DFT results

According to GFN1-xTB (tight binding), monoclinic SnC8Si (space group Cm, monoclinic) (remark: without LO-TO splitting) has a top optical phonon of 1170 cm⁻¹.